Calculated properties

Compound	Space group	Case	Functional	Remark	Result
CaSnF6	R-3	excess electron self-trapped as a small polaron	r²SCAN	-	E_trap 1.31 eV; level depth from the CBM (E_CBM − E) 3.44 eV; strain energy of the distorted lattice 2.13 eV
Zn2Ge2AsP3	C2	hole self-trapping	r²SCAN	no self-trapped carrier was found	E_trap 0.00 eV
BaMgBiF	P4/nmm	hole self-trapping	r2SCAN+rVV10	no self-trapped carrier was found	E_trap 0.00 eV
Ruddlesden-Popper Ca3Ti2O7	-	hole self-trapping	r²SCAN	-	E_trap 0.65 eV; height of the level above the top of the valence band 1.81 eV; strain energy of the distorted lattice 1.16 eV
YAgTe2	P-421m	self-trapped hole	r2SCAN+rVV10	no self-trapped carrier was found	E_trap 0.00 eV
BaGe2	Pnma	excess electron self-trapped as a small polaron	r²SCAN	no self-trapped carrier was found	E_trap 0.00 eV
Sr2CaO3	P-3m1	hole self-trapping	r²SCAN	-	E_trap 0.35 eV; height of the level above the top of the valence band 1.14 eV; strain energy of the distorted lattice 0.79 eV; barrier height for site-to-site hopping 0.08 eV
Cu2MgGeTe4	I-42m	hole self-trapping	r2SCAN+rVV10	no self-trapped carrier was found	E_trap 0.00 eV
marcasite FeS2	Pnnm	self-trapped electron	r²SCAN	no self-trapped carrier was found	E_trap 0.00 eV
Cu4SnP10	R3m	hole self-trapping	r²SCAN	no self-trapped carrier was found	E_trap 0.00 eV
CdInPSe	R3m	self-trapped hole	r2SCAN+rVV10	no self-trapped carrier was found	E_trap 0.00 eV
B-Ta2O5	C2/c	self-trapped electron	r²SCAN	no self-trapped carrier was found	E_trap 0.00 eV